Calculated properties

At the rev-vdW-DF2 level, an antiparallel bilayer of Bi2SeTe2 sliding from AbCaB CbAcB to AbCaB AcBaC stacking (atomic planes listed from the bottom, A/B/C for anions and a/b/c for cations) (remark: not checked against measurements; sensitive to the choice of valence shells) shows a shear domain wall energy (Frenkel-Kontorova model) of 0.872 eV/nm, a Frenkel-Kontorova tensile soliton energy of 1.421 eV/nm and a Frenkel–Kontorova width of a tensile-type domain wall of 5.48 nm.